DFT results

wurtzite BeO [P63mc], B on Be's site next to B on Be's site, charge 0; r²SCAN (remark: such values missed their lab check, which had only other elements); initial-state Be 1s core-level shift ΔE<sub>B</sub> with respect to the perfect crystal for the atom at 3.0 Å from the defect centre: 0.26 eV; initial-state Be 1s core-level shift ΔE<sub>B</sub> with respect to the perfect crystal for the atom at 3.3 Å from the defect centre: -0.07 eV; initial-state Be 1s core-level shift ΔE<sub>B</sub> with respect to the perfect crystal for the atom at 4.0 Å from the defect centre: -0.64 eV; initial-state Be 1s core-level shift ΔE<sub>B</sub> with respect to the perfect crystal for the atom at 4.5 Å from the defect centre: -0.79 eV